Calculated properties

crystal & symmetry & system & functional & remark & result \\
\hline
Ge(100)-(2×1), with one H on each dimer atom & - & etch step (*Ge)GeF3 + HF(g) + NH3(g) → *GeH + GeF4(g) + NH3(g) (HF breaking the last Ge-Ge back bond, with NH3 as the proton's relay; once the site has reacted with 2 HF), 1.28 nm² cell & HSE06-D3(BJ)//r2SCAN+rVV10 & r2SCAN+rVV10 missed its lab check on barriers; a higher saddle may lie on the way; may include the relief of strain in an etched pit; the saddle covers only part of the step & reverse barrier (from the adsorbed products) 0.57 eV \\
α-cristobalite SiO2(101) with 4.9 single silanols per nm² & - & band of the antisymmetric Si-Cl stretch of Cl bonded to Si (3 modes per cell) at the reacting site after the step O-SiMe3* + Si2Cl6 → O-Si(SiCl3)Cl2* + SiMe3Cl (earlier: SiMe3(NMe2) binds at O-H and loses NMe2 as HNMe2; SiCl3 = trichlorosilyl), 1.6 nm² cell & rev-vdW-DF2 & the product may have lower forms & mean length of the stretching bonds 2.051 Å \\
clean (0001) surface of ruthenium & - & C atom (in C8H24N4Ta; bonded to 3 H and N; one of 8 alike) of reacted Ta(NMe2)5 (split into C8H24N4Ta (on Ru) and C2H6N (on Ru)), coverage = 0.99/nm2 & r2SCAN ΔSCF on r2SCAN+rVV10 geometries & not checked against measurements; other products may be lower & core-level C 1s binding-energy shift (relative to C bonded to 3 H and N in gaseous Ta(NMe2)5, after adding the adsorbate-free surface's work function) 0.06 eV \\
amorphous In-Ga-Zn oxide (In:Ga:Zn = 2:3:1) & - & Ga atom (bonded to 5 O; 2.35 Å from the defect) at interstitial H (charge -1; as a hydroxyl; nearest metals Ga at 2.3 Å, In at 2.7 Å, In at 2.8 Å, In at 3.1 Å and Ga at 3.2 Å) & r2SCAN & not checked against measurements; a learned potential made the glass; it may ionize in a larger cell; metals trap two of the electrons, and in HSE06 such forms are almost never as stable as charge +1; without the cell's charged background, about 0.2 eV higher per unit of positive charge; with the core hole its sign may differ & initial-state Ga 1s binding-energy shift (relative to its element's mean in the defect-free film) 0.58 eV; initial-state Ga 1s binding-energy shift (relative to the same atom without the defect) 0.36 eV \\
wurtzite gallium(III) nitride & - & substitutional As impurity at the N site adjacent to a substitutional F impurity at the N site, charge +1, spin 1/2, about C1 symmetry, nucleus: F with 3 Ga at 1.99 to 2.29 Å, part of the defect, 2.54 Å from the atom with the most spin & PBEsol on HSE06 geometries & this charge is never the stable one & net spin on the atom (in its Voronoi cell) 0.097 electrons \\
stibnite (antimony(III) sulfide) & - & O in an interstitial position & DD-RSH-CAM & a lower state may be missing; this method missed its lab check & transition level above valence band (+4/0) 0.53 eV; transition level below conduction band (+4/0) 1.28 eV; transition level above valence band (0/-2) 0.82 eV; transition level below conduction band (0/-2) 0.99 eV \\
4H-carborundum & P6$_3$mc & substitutional Cd impurity at the Si site, 4H polytype, charge -2, on the Si site with 4 C at 1.88 to 1.89 Å, atom: Si with 4 C at 1.81 to 1.91 Å, 3.1 Å from the defect & HSE06 ΔSCF on r2SCAN geometries & such values missed their lab check; the frozen core may make Si's shifts 10 to 20% too large & core-level Si 2p binding-energy shift (relative to the same site in the perfect crystal) -1.00 eV; core-level Si 2p binding-energy shift (relative to the mean over Si's sites in the perfect crystal) -0.98 eV \\
antipolar orthorhombic (Pbca) Hf$_{0.5}$Zr$_{0.5}$O$_2$ doped with 18.8 cat.% Tb, charge-compensated by oxygen vacancies on 4.69% of the O sites & - & no applied stress, one SQS realization with cell contents Hf$_{13}$Zr$_{13}$Tb$_6$O$_{61}$ & LDA & not checked against measurements; the antipolar phase is strongly distorted; a more distorted form of the stress-free antipolar phase is lower & shortest edge of the pseudocubic cell 5.069 Å; middle edge of the pseudocubic cell 5.091 Å; longest edge of the pseudocubic cell 5.175 Å \\